The (110) surface of LaPtAs in I41md (5.9 Å film) was studied in DFT-PBEsol, where its electron affinity χ equals 3.43 eV.
Within DFT (LDA), Hf6CuTe2 in P-62m is found to have a mean density of states in a window of roughly ±0.4 eV centred on EF of 0.608 states/eV per atom.